When Sn_Ag (site 1 of 2) in 4H-metallic silver (1 out of 36) is calculated with hybrid DFT (HSE06) (remark: doubtful), the substitutional energy is -0.4 eV.
We ran rev-vdW-DF2 on In_Mg in Rh2MoMg (space group P4/mmm) (1 out of 8) (remark: doubtful: it includes the strain energy of another functional's geometry) and found that its substitutional energy is -0.6 eV.
We ran DFT-PBEsol on In substituting for Mn in K2MnCl4Br2 (space group I4/mmm) (1 in 4) and found that its substitutional energy is 0.6 eV.
We ran DFT (r2SCAN) on Au_Co (11-fold site) in Co2FeGe2 (space group Pmma) (1 out of 12) and found that its substitutional energy is 1.4 eV.
We ran PET-OMat-S (machine-learned potential) on Sc substituting for Ti in YTi2Co3 (space group P4/mmm) (1 in 8) and found that its substitutional energy is 0.3 eV.
When Au substituting for Cu in Y5CuTe4 (space group I4/m) (1 in 4) is calculated with hybrid DFT (HSE06), the substitutional energy is -1.5 eV.
When vanadium on the Mn site in Ir7Mn (space group I4/mmm) (1 out of 4) is calculated with SevenNet-l3i5 (machine-learned potential), the substitutional energy is -1.4 eV.
We ran DFT (r2SCAN) on P substituting for Se (3-fold site) in Co4InSe8 (space group I-4m2) (1 in 16) and found that its substitutional energy is 0.4 eV.
We ran MACE-MPA-0 (machine-learned potential) on Lu_Sc in scandium orthoaluminate perovskite (1 out of 8) and found that its substitutional energy is -0.5 eV.
When Rh_Ir in InIr4Se8 (space group I-4m2) (1 out of 8) is calculated with r2SCAN+SOC (remark: doubtful: it includes the strain energy of another functional's geometry), the substitutional energy is -0.4 eV.
When Fe_Zn in zinc telluride (space group P6_422) (1 out of 12) is calculated with DFT-PBEsol, the substitutional energy is 1.6 eV.
When Ga substituting for Fe in Zr3FeN (space group Cmcm) (1 in 6) is calculated with hybrid DFT (HSE06) (remark: doubtful: it includes the strain energy of another functional's geometry), the substitutional energy is -2.1 eV.